At the harmonic transition-state theory on rev-vdW-DF2 level, the reaction Al(CH3)3* + ZrF4* → Al(CH3)3F* + ZrF3* on Al-terminated D023-ZrAl3(110) (remark: this method missed its lab check on barriers; the barrier may be too low, as DFT didn't follow the whole path) shows a log10 k<sub>fwd</sub> (s⁻¹ per site, unit coverages) at 200 °C of -2.6, a log10 k<sub>fwd</sub> (s⁻¹ per site, unit coverages) at 300 °C of 0.3, a log10 k<sub>fwd</sub> (s⁻¹ per site, unit coverages) at 400 °C of 2.3 and a log10 of the reverse rate coefficient in s⁻¹ per surface site at 300 °C, for unit coverages of the reacting species of 7.4.
At the DD-PBE0 on HSE06 geometries level, the complex formed by Al on a lattice site and Se on a lattice site in Si-I (charge 0, spin 1/2, about C3v symmetry, nucleus: Si with 4 Si at 2.36 Å, 3.86 Å from the atom with the most spin, mean of 3 alike) (remark: probably depends on the cell's size; the isotropic part lacks core polarization) shows a Si-29 contact hyperfine constant of -10.7 MHz and a ²⁹Si dipolar hyperfine coupling T (A∥ = a<sub>iso</sub> + 2T) of -0.64 MHz.
According to r2SCAN + T-matrix and Boltzmann transport, an As interstitial defect in 4H-SiC (P6<sub>3</sub>mc, No. 186) (neutral defect in 4H, 1 unpaired electron, concentration 1×10^20 /cm³, isotropic average) (remark: this method missed its lab check; leaves out scattering by the defect's spin or reorientation) has a 200 K lattice thermal conductivity of 227 W/(m K), a 400 K lattice thermal conductivity of 107 W/(m K) and a 600 K lattice thermal conductivity of 75.0 W/(m K).
According to r2SCAN-D4//ωB97X-D3(BJ), the product complex in the Ir(SiHCl₂)Cl₂ + HCl silylation channel of the gas-phase IrCl₃ + SiH₂Cl₂ reaction (triplet) (remark: not checked against measurements; strong spin-orbit coupling is left out) has an enthalpy at 298 K with respect to the infinitely separated reactants of -108.8 kJ mol⁻¹.
According to r2SCAN+rVV10, a surface Si atom (bonded to 4 N; 0.2 Å below the adsorbate-free surface's top heavy atom) beside reacted SF6 (split into F2S (on N) and 4 × F (on Si)) on bare (0001) face of beta-Si<sub>3</sub>N<sub>4</sub> (coverage = 0.67/nm2) (remark: the surface is metastable, as it has a lower form; other products may be lower) has a shortest Si–N bond of 1.70 angstrom and a longest Si–N bond length of 1.74 angstrom.
At the harmonic transition-state theory on rev-vdW-DF2 level, the reaction Rh(hfac)* → Rh(CF3C(O)CC(CF3)O)* + H* on Rh(100) (hfac: hexafluoroacetylacetonate) (remark: this method missed its lab check on barriers; a bond is so stretched that an adsorbate may be little more than its pieces; a ligand is bound by another atom than usual; the barrier may be far too high, as the path may not begin at the reactant's lowest pose) shows a log10 of the reverse rate coefficient in s⁻¹ per surface site at 300 °C, for unit coverages of the reacting species of 4.6.
According to r2SCAN+rVV10, Hf<sub>0.5</sub>Zr<sub>0.5</sub>O<sub>2</sub> in the tetragonal P42/nmc phase with 3.12% aluminum and 3.12% phosphorus substitution on the cation sublattice (fully relaxed, single Hf<sub>15</sub>Zr<sub>15</sub>AlPO<sub>64</sub> SQS) (remark: this method missed its lab check; the tetragonal cell is distorted, and is tetragonal only on average; the cell is held, and may deform if free) has a one third of the trace of the static dielectric tensor at fixed strain of 42.3, a minimum principal static dielectric constant (clamped, constant strain) of 21.1, an intermediate principal static dielectric constant (strain-clamped) of 48.2 and an ε<sub>max</sub>^S (static, largest principal value) of 57.5.
According to ωB97X-D3(BJ), gaseous Mo(SiHF2)Cp(CO)3 has a magnitude of the dipole moment of 4.53 D.
According to r2SCAN+rVV10, SiH2(NEt2)2 adsorbed on a free monolayer of h-BN (molecular adsorption, coverage 0.74 nm⁻²) (remark: not checked against measurements) has a ΔE<sub>ads</sub> (negative means binding) of -0.62 eV.
At the HISS level, P on Al's site in wurtzite AlN (P63mc) (net spin 1 μB at charge -3 and 0 μB at charge -4) (remark: one charge is never the lowest (negative U); an unsure charge correction; such barriers missed their lab check, and real ones can be far lower) shows a classical activation energy for electron capture at charge -3, from the CC diagram of 0.03 eV and a Marcus activation energy for electron capture by the defect in charge state -3 of 0.02 eV.
At the r2SCAN with HSE06 band edges level, a Pt interstitial defect in bixbyite Sc<sub>2</sub>O<sub>3</sub> (remark: a lower state may be missing; spin-orbit coupling matters here, and is left out; less sure for a partly filled d or f shell; the host's gap may be too narrow) shows a transition level (2+/0) above E<sub>v</sub> of 2.56 eV and a transition level (2+/0) below E<sub>c</sub> of 3.14 eV.
At the CCSD(T)//ωB97X-D3(BJ) level, the gas-phase ion-pair formation e⁻ + InCl3(NHMe2) → InCl3⁻ + HNMe2⁺ + e⁻ (remark: not checked against measurements) shows a thermodynamic energy threshold E<sub>thr</sub> at 0 K of 7.45 eV.
According to LAK on r2SCAN geometries, an O atom (bonded to 3 In and 1 Ga; 3.11 Å from the defect) at interstitial H (charge -1; as H on metal; nearest metals In at 2.0 Å, In at 2.0 Å, Ga at 3.0 Å, Ga at 3.2 Å and In at 3.5 Å) in a-InGaO (In:Ga = 2:1) (remark: such values missed their lab check; a learned potential made the glass; usually not the lowest form at this charge; includes a lasting rearrangement of the glass) has a ¹⁷O C_Q of 2.79 MHz.
According to rev-vdW-DF2, an ordered monolayer of the amine C4H11N (R-NH2 → RNH2*, R = butyl) on pristine (100) face of ZrN (4.77 molecules per square nanometre, with 1 in the computational cell) (remark: this kind of calculation missed its lab check; such tilts were far too large) has an off-normal tilt of the molecular chains of 22 °.
At the HSE06 (partly with r2SCAN force constants) + T-matrix and Boltzmann transport level, B on Ga's site in alpha-Ga2O3 (R-3c) (charge +4, B relaxed off the site, no free-carrier scattering, 1e20 defects/cm³) (remark: the same calculation in r2SCAN missed its lab check on dopants that give free carriers; rough, as an atom is too loosely held to be harmonic) shows an avg. phonon-defect scattering rate (ΔM only, f = 1.5 THz) of 0.16 ns⁻¹, an avg. phonon-defect scattering rate (ΔM only, f = 2 THz) of 0.51 ns⁻¹, an avg. phonon-defect scattering rate (ΔM only, f = 3 THz) of 2.7 ns⁻¹, an avg. phonon-defect scattering rate (ΔM only, f = 4 THz) of 12 ns⁻¹, an avg. phonon-defect scattering rate (ΔM only, f = 6 THz) of 49 ns⁻¹ and an avg. phonon-defect scattering rate (ΔM only, f = 8 THz) of 57 ns⁻¹.
At the RPBE//r2SCAN+rVV10 level, the removal of one surface atom as Ir(g) on initially bare Ir(111), after adsorbing 23.6 O per nm² (0.76 nm² cell) (remark: not checked against measurements; a rebuilt layer, which a real surface needn't reach; an upper bound; r2SCAN+rVV10's magnetism here may be an artefact) shows an E<sub>rem</sub>, lowest value among the sites found, any ligands sourced from the surface of 6.34 eV.
At the optB88-vdW//rev-vdW-DF2 level, the reaction Ni(tmeda)Cl2* → Ni(tmeda)Cl* + Cl* on Ni/Si-terminated NiSi(111) precovered with 2.6 N(CH3)2 per nm² (1.54 nm² cell, tmeda: tetramethylethylenediamine) (remark: the same calculation in rev-vdW-DF2 missed its lab check on clean surfaces' barriers; the barrier may be too high, as the path starts above the reactants' lowest state; any barrier to entering the layer is left out) shows a transition-state energy referenced to the vapor-phase reactant of -0.54 eV.
At the HSE06 on r2SCAN+rVV10 geometries level, polar orthorhombic (Pca21) HfO<sub>2</sub> with Sr on 6.25% of the cation sites and W on 6.25% of the cation sites (0 GPa, one Hf<sub>28</sub>Sr<sub>2</sub>W<sub>2</sub>O<sub>64</sub> quasirandom supercell, spatially uniform +P to −P switching, cross-plane oxygen motion through Pbcm) (remark: not checked against measurements) shows a switching barrier E<sub>b</sub> of 169.8 meV per formula unit.
According to G0W0@ωB97X-D3(BJ)//ωB97X-D3(BJ), gaseous TeMe(NEt2) (name: (diethylamido)(methyl)tellurium) (remark: not checked against measurements) has an electron binding energy of occupied level 2, numbered downward from the highest with degenerate levels taken together of 8.6 eV, an electron binding energy of occupied level 3, numbered downward from the highest with degenerate levels taken together of 10.4 eV, an electron binding energy of occupied level 4, numbered downward from the highest with degenerate levels taken together of 12.0 eV, an electron binding energy of occupied level 5, numbered downward from the highest with degenerate levels taken together of 12.3 eV, an electron binding energy of occupied level 6, numbered downward from the highest with degenerate levels taken together of 13.0 eV and an electron binding energy of occupied level 7, numbered downward from the highest with degenerate levels taken together of 13.9 eV.
According to DFT (r2SCAN), the complex formed by N substituting for O and Sn substituting for Hf in m-HfO<sub>2</sub> (charge +2, at a 3-fold site of O, C1 symmetry, atom: the defect's N, with 1 O and 2 Hf as neighbours) has an Einstein frequency along the stiffest axis (all other atoms fixed) of 771 cm-1, a second-highest vibrational wavenumber from the single-atom partial Hessian (all other atoms frozen) of 587 cm-1 and an Einstein wavenumber along the softest principal axis (all other atoms fixed) of 350 cm-1.
According to TASK on r2SCAN geometries, GaSb (F-43m) with Mg on 6.25% of the Ga sites (1.1×10²¹ cm⁻³) (periodic array of neutral dopants, at the undoped r2SCAN+rVV10 lattice, no spin-orbit coupling) (remark: not checked against measurements) has a free holes per dopant of 1.
According to HSE06//r2SCAN+rVV10, the reaction O(surface) + F2(g) → 2 F(surface) + 1/2 O2(g) on initially clean hexagonal La<sub>2</sub>O<sub>3</sub>(0001) slab in which 1.7 O nm⁻² have each been replaced by 2 F (cell area 1.20 nm²) (remark: not checked against measurements) has an integral reaction energy at this coverage, averaged from zero coverage of -5.70 eV.
According to ωB97M-V/SMD//B3LYP-D4, the first transition state in the aqueous cleavage of the Ti-N bond of TiF3-NHTi(OH)3 (a cluster model of the oxidised surface of a nitride of Ti) by HO2⁻ (keeping its O-O bond) (3 further explicit waters, etchant at 1 mol/L, a path on which the metal first binds the new group; at this point: Ti-O forms) has a Ti(central)–N(leaving) Wiberg index of 0.51, an IAO net charge q(Ti) of the central atom of 1.62 e, a q<sub>IAO</sub>(leaving N) of -0.95 e and a Wiberg bond order of the Ti–O bond being formed of 0.05.
According to PBEsol on HSE06 geometries, Ni substituting for Ti in anatase TiO<sub>2</sub> (I4<sub>1</sub>/amd, No. 141) (charge +1, spin 1/2, about Cs symmetry, nucleus: Ni with 6 O at 1.84 to 1.88 Å, part of the defect, 1.84 Å from the atom with the most spin) (remark: not checked against measurements; a lower, rearranged state exists) has a nuclear quadrupole coupling constant e²qQ/h of ⁶¹Ni of -14.3 MHz.
According to HSE06 (partly with r2SCAN force constants) + T-matrix and Boltzmann transport, a P interstitial defect in cubic BAs (F-43m, No. 216) (+1 charge state, 1 × 10²⁰ defects per cm³, excluding phonon scattering by free carriers) (remark: the same calculation in r2SCAN missed its lab check on dopants that give free carriers; from a small supercell, whose images affect the defect strongly) has a 200 K lattice thermal conductivity of 98.8 W/(m K), a 400 K lattice thermal conductivity of 81.3 W/(m K) and a 600 K lattice thermal conductivity of 71.6 W/(m K).
According to RPBE//r2SCAN+rVV10, the etch step *OH + *OH → *O + H2O(g) (H2O forming from OH and a neighbouring OH; once the site has reacted with 2 HCl) on unpassivated RuO<sub>2</sub>(110) surface (cell area 1.18 nm²) (remark: not checked against measurements; a better way to the gas may need less; its electronic state is in doubt; r2SCAN+rVV10's magnetism here may be an artefact; the initial surface may have a lower form) has a highest overall barrier between any state and a later state, with the desorption step counted of 1.98 eV.
At the r2SCAN ΔSCF on r2SCAN+rVV10 geometries level, an O atom (in C5H9O2; bonded to C, and to Si of the surface; accepting an H bond from O) of reacted acetylacetone (enol) (turned into C5H9O2 (with H from the slab, on Si)) on α-cristobalite SiO2(101) with 4.9 Si-H per nm² (coverage 0.61 per nm²) (remark: not checked against measurements; other products may be lower) shows an O 1s XPS chemical shift from O bound to C in gas-phase acetylacetone (Hacac) of 0.34 eV, an initial-state part of the O 1s shift (relative to O bonded to C in gaseous Hacac) of 0.86 eV and a screening (final-state) part of the O 1s binding-energy shift vs. O bonded to C in gas-phase acetylacetone of -0.52 eV.
According to rev-vdW-DF2, the reaction Ta(CH3)3Cl2* → Ta(CH3)2Cl2* + CH3* on Al-terminated Al3Ta(110) precovered with 17.9 Ta per nm² (1.4 nm² cell) (remark: this method missed its lab check on clean surfaces' barriers; it may split as it lands; DFT didn't follow the whole path; further bonds break past the saddle) has an activation barrier relative to the adsorbed reactant of 0.34 eV.
At the HSE06 on r2SCAN geometries level, Ge-doped AlAs (F-43m, 6.8×10²⁰ cm⁻³, 3.12% of As sites substituted) (periodic charge-neutral doping, pristine r2SCAN lattice constants, SOC not included) (remark: not checked against measurements) shows an energy of the VBM above the Fermi level for the undoped host at the same hole concentration, assuming rigid bands of 0.150 eV and a DOS at the Fermi level in the rigid-band approximation (undoped host, same hole density) of 6.7e+21 per eV per cm³.
According to HSE06 on r2SCAN+rVV10 geometries, Na-Ga co-doped h-BN-like ZnO (8.33% Na, 8.33% Ga of cation sites), constrained to be planar (fully relaxed, single Zn<sub>40</sub>Na<sub>4</sub>Ga<sub>4</sub>O<sub>48</sub> SQS) (remark: this method missed its lab check) has a calculated energy band gap (counting any defect levels) of 2.48 eV.
According to DFT-PBEsol, H diffusion along the coincidence interface of Rh(111) with N-terminated wurtzite AlN(000-1) (coincidence-site match of 4:3 surface cells, θ = 30°, AlN strain -0.1%, -0.1%) (remark: the same calculation in r2SCAN missed its lab check; an idealized interface) has a Q along [-101] (formation + migration) of 0.30 eV, a Q along [1-21] (formation + migration) of 0.30 eV, an activation energy in the easiest direction minus the bulk value of -0.18 eV and an activation enthalpy of s·δ·D<sub>gb</sub> relative to volume diffusion, lowest-energy direction of -0.12 eV.
According to r2SCAN+rVV10, SiH3(NMe2) on the adsorbate-free Au(111) surface (molecular adsorption, coverage 0.86 nm⁻²) (remark: the real surface's reconstruction is left out) has an adsorption-induced deformation energy of the surface of 0.03 eV, an adsorbate distortion energy of 0.09 eV, an adsorbate-slab interaction energy, excluding deformation energies of -1.06 eV and a nonlocal vdW term of the adsorption energy of -0.51 eV.